Simulation summary

crystal  space group  case  theory  N(E) within ~0.2 eV of EF [states/eV per atom]  electron spin polarization in an energy window around EF [%]  largest local magnetic moment (spin contribution) [Bohr magnetons]
BaIrNiCu(11-20)  #160  4.2 Å slab  HISS  0.271  -1.18  0.943